Simulation summary

orthorhombic intermetallic BaMg$_2$Au$_3$ (Cmcm) / r²SCAN / Drude plasma energy ħΩ_p 3.56 eV / Fermi velocity v$_F$ (rms) 5.35 ×10⁵ m/s / figure of merit ρ$_{0λ}$ 22.8 ×10⁻¹⁶ Ω m² / lowest plasma frequency ω$_p$ 3.19 eV / largest principal value of ω$_p$ 3.86 eV / ρλ product along the best axis 20.8 ×10⁻¹⁶ Ω m²
monoclinic Ba$_2$CrPaS$_6$ (barium chromium protactinium sulfide) (P2$_1$/c) / r²SCAN / average spin moment per Cr atom including induced moments 3 Bohr magnetons
monoclinic K$_3$Ce$_3$HgSe$_8$ (potassium cerium mercury selenide) (C2/m) / r2SCAN+rVV10 / degree of spin polarization of the current 100 %
monoclinic ordered Ta$_{1.5}$Nb$_{1.5}$Pd (C2/m) / r²SCAN / total DOS at the Fermi energy calculated with SOC 0.87 per eV per atom